First-principles data

crystal	system	method	remark	result
the reaction RhCl(PF3)2* + AlH2* → Rh(PF3)2* + AlH2Cl* on Rh(111)	-	harmonic transition-state theory on rev-vdW-DF2	this method missed its lab check on barriers; a bond is so stretched that an adsorbate may be little more than its pieces	log10 k$_{fwd}$ (s⁻¹ per site, unit coverages) at 200 °C 11.0; log10 k$_{fwd}$ (s⁻¹ per site, unit coverages) at 300 °C 11.3; log10 k$_{fwd}$ (s⁻¹ per site, unit coverages) at 400 °C 11.5; log10 k$_b$ (s⁻¹ per site, unit coverages) at 300 °C 4.6
COH(ads) → CO(ads) + H(ads) on TiN(100) with mixed N/Ti termination	-	harmonic transition-state theory on optB88-vdW//rev-vdW-DF2	the same calculation in rev-vdW-DF2 missed its lab check on barriers	lg(k$_{fwd}$/s⁻¹) at 200 °C 4.6; lg(k$_{fwd}$/s⁻¹) at 300 °C 6.0; lg(k$_{fwd}$/s⁻¹) at 400 °C 6.9; log10 k$_b$ (s⁻¹ per site, unit coverages) at 300 °C -4.7
elementary step CH$_3$O* + * → CH$_3$* + O* on Ir(111)	-	harmonic transition-state theory on rev-vdW-DF2	this method missed its lab check on barriers	lg(k$_{fwd}$/s⁻¹) at 200 °C -0.9; lg(k$_{fwd}$/s⁻¹) at 300 °C 1.5; lg(k$_{fwd}$/s⁻¹) at 400 °C 3.3; log10 k$_b$ (s⁻¹ per site, unit coverages) at 300 °C -3.4
the reaction SiH4* → SiH3* + H* on Mo(110) precovered with 2.9 (CH3)3CN per nm²	1.75 nm² cell	harmonic transition-state theory on RPBE//rev-vdW-DF2	it may split as it lands	lg(k$_{fwd}$/s⁻¹) at 200 °C 10.9; lg(k$_{fwd}$/s⁻¹) at 300 °C 11.3; lg(k$_{fwd}$/s⁻¹) at 400 °C 11.6
reaction Ru(tmm)(CO)3* + O* → Ru(CH2C(CH)CH2)(CO)3* + OH* on Ru(10-15)	tmm: trimethylenemethane	harmonic transition-state theory on optB88-vdW//rev-vdW-DF2	the same calculation in rev-vdW-DF2 missed its lab check on barriers; a lower path, on which other bonds change too, may exist; only an estimate, as no saddle converged	log10 k$_{fwd}$ (s⁻¹ per site, unit coverages) at 200 °C -4.4; log10 k$_{fwd}$ (s⁻¹ per site, unit coverages) at 300 °C -1.4; log10 k$_{fwd}$ (s⁻¹ per site, unit coverages) at 400 °C 0.8; log10 k$_b$ (s⁻¹ per site, unit coverages) at 300 °C -4.4
the reaction Co(cyclo[CCHCHCHCH])(Cp)* → Co(Cp)* + cyclo[CCHCHCHCH]* on Co/Si-terminated CoSi(100)	-	harmonic transition-state theory on optB88-vdW//rev-vdW-DF2	the same calculation in rev-vdW-DF2 missed its lab check on barriers	lg(k$_{fwd}$/s⁻¹) at 200 °C 5.5; lg(k$_{fwd}$/s⁻¹) at 300 °C 6.9; lg(k$_{fwd}$/s⁻¹) at 400 °C 7.9; log10 k$_b$ (s⁻¹ per site, unit coverages) at 300 °C 2.8
elementary step SiCl₂CH₃* + * → SiClCH₃* + Cl* on tetragonal MoSi₂(112) with Si termination	-	harmonic transition-state theory on optB88-vdW//rev-vdW-DF2	the same calculation in rev-vdW-DF2 missed its lab check on barriers; no saddle, as the path falls straight to the products	lg(k$_{fwd}$/s⁻¹) at 200 °C 7.1; lg(k$_{fwd}$/s⁻¹) at 300 °C 8.0; lg(k$_{fwd}$/s⁻¹) at 400 °C 8.6; log10 k$_b$ (s⁻¹ per site, unit coverages) at 300 °C 6.1
CH$_3$C(CH$_2$)(CH$_3$)N(ads) → CH$_3$C(CH$_3$)N(ads) + CH$_2$(ads) on Al$_3$Ta(110) with Al termination	-	harmonic transition-state theory on r2SCAN+rVV10//rev-vdW-DF2	the same calculation in rev-vdW-DF2 missed its lab check on barriers	lg(k$_{fwd}$/s⁻¹) at 200 °C 4.6; lg(k$_{fwd}$/s⁻¹) at 300 °C 6.1; lg(k$_{fwd}$/s⁻¹) at 400 °C 7.2; log10 k$_b$ (s⁻¹ per site, unit coverages) at 300 °C 4.2
bond scission in Al(CH$_3$)$_2$Cl* to give Al(CH$_3$)Cl* and CH$_3$* on Al-terminated θ-CuAl$_2$(001) with a pre-existing acac adlayer of 2.2 ligands per nm²	1.83 nm² cell, acac: acetylacetonate	harmonic transition-state theory on rev-vdW-DF2	this method missed its lab check on clean surfaces' barriers; the surface itself rearranges; the layer has a lower arrangement that the search missed; may be too fast, as any rise to the separated fragments isn't counted	lg(k$_{fwd}$/s⁻¹) at 200 °C 3.4; lg(k$_{fwd}$/s⁻¹) at 300 °C 4.9; lg(k$_{fwd}$/s⁻¹) at 400 °C 6.0
surface reaction MoI$_4$_ads + Si_ads → MoI$_3$_ads + SiI_ads on Si-terminated Mo$_5$Si$_3$(110)	-	harmonic transition-state theory on RPBE//rev-vdW-DF2	-	log10 k$_{fwd}$ (s⁻¹ per site, unit coverages) at 200 °C 7.4; log10 k$_{fwd}$ (s⁻¹ per site, unit coverages) at 300 °C 8.4; log10 k$_{fwd}$ (s⁻¹ per site, unit coverages) at 400 °C 9.1; log10 k$_b$ (s⁻¹ per site, unit coverages) at 300 °C -7.9
AlHF* -> AlF* + H* on γ-TiAl(110) with Al termination	-	harmonic transition-state theory on rev-vdW-DF2	this method missed its lab check on barriers; no saddle was found on the path	lg(k$_{fwd}$/s⁻¹) at 200 °C 11.9; lg(k$_{fwd}$/s⁻¹) at 300 °C 12.2; lg(k$_{fwd}$/s⁻¹) at 400 °C 12.5; log10 k$_b$ (s⁻¹ per site, unit coverages) at 300 °C 8.5
dissociation of adsorbed BH$_2$OC(CH$_3$)(CHC(CH$_3$)(O)) into acac* and BH$_2$* on Co(0001)	acac: acetylacetonate	harmonic transition-state theory on optB88-vdW//rev-vdW-DF2	the same calculation in rev-vdW-DF2 missed its lab check on barriers	lg(k$_{fwd}$/s⁻¹) at 200 °C 4.9; lg(k$_{fwd}$/s⁻¹) at 300 °C 6.4; lg(k$_{fwd}$/s⁻¹) at 400 °C 7.4; log10 k$_b$ (s⁻¹ per site, unit coverages) at 300 °C 8.3; log10 of the reaction probability per incident gas molecule at 300 °C -0.1